DFT results

Q: What does r2SCAN give for Zn4AuPdLa2 (space group Amm2)?
A: The magnitude of the Au quadrupole coupling constant is 443 MHz and the highest-frequency Au NQR line is 224 MHz.

Task: estimate the r2SCAN result for In4IrRhLa2 (space group Amm2).
Answer: V_zz at the Ir nucleus 32.1 ×10²¹ V/m², electric field gradient asymmetry η at the iridium nucleus 0.36, magnitude of the Ir quadrupole coupling constant 633 MHz and highest-frequency Ir NQR line 323 MHz

Task: estimate the HSE06 with spin–orbit coupling result for electrons in Sc2Zr8O19 (space group P-4m2).
Answer: maximum power factor divided by relaxation time at 300 K 2.3 ×10¹⁰ W/(m K² s), maximum power factor divided by relaxation time at 600 K 4.6 ×10¹⁰ W/(m K² s) and maximum power factor divided by relaxation time at 900 K 6.7 ×10¹⁰ W/(m K² s)

Q: What does r²SCAN with HSE06 band edges give for Mn on Ga's site in Ca5Ga6O14 (space group Cmc21) (site 8b at 0.14 0.15 0.74, in the growth that favours it most)?
A: The formation energy with the Fermi level at midgap is 1.05 eV.

Task: estimate the r2SCAN result for AuAgTi2 (space group P4mm).
Answer: V_zz at the Au nucleus -20.9 ×10²¹ V/m², electric field gradient asymmetry η at the gold nucleus 0.00, magnitude of the Au quadrupole coupling constant 277 MHz and highest-frequency Au NQR line 138 MHz

Q: What does r2SCAN give for Pt2PdTi3 (space group Cmmm)?
A: The Néel point is 158 K and the Weiss temperature θ_W is 241 K.

Q: What does r2SCAN give for Al9Ni3Sr2 (space group C2/c)?
A: The average Bader charge of Ni is -2.61 e.

Task: estimate the r2SCAN result for Sr8MgAl2 (space group Immm).
Answer: magnitude of the Al quadrupole coupling constant 4.95 MHz and highest-frequency Al NQR line 1.46 MHz

Task: estimate the r²SCAN with HSE06 band edges result for Nb_i in Nb9O25P (space group I-4) (in the growth limit that most favours this defect) (remark: further charges may be stable; By its imaginary polar vibration the perfect crystal would distort at 0 K, and these numbers are for the undistorted form).
Answer: formation energy with the Fermi level at midgap -5.29 eV

Q: What does r²SCAN+rVV10 give for PuULiSe4 (space group Imma)?
A: The V_zz at the Li nucleus is 0.01 ×10²¹ V/m².

Q: What does HSE06 with spin–orbit coupling give for electrons in Ga2Th (space group P6/mmm)?
A: The thermoelectric power at 900 K and a carrier density of 1e+18 cm⁻³ is -80 uV/K, the thermoelectric power at 900 K and a carrier density of 1e+19 cm⁻³ is -80 uV/K, the thermoelectric power at 900 K and a carrier density of 1e+20 cm⁻³ is -81 uV/K and the thermoelectric power at 900 K and a carrier density of 1e+21 cm⁻³ is -74 uV/K.

Q: What does HSE06 with spin–orbit coupling give for Cd4NaP3 (space group R-3m)?
A: The a-axis Seebeck coefficient α_a (undoped, T = 300 K) is -811 uV/K and the intrinsic Seebeck coefficient along the c axis at 300 K is -865 uV/K.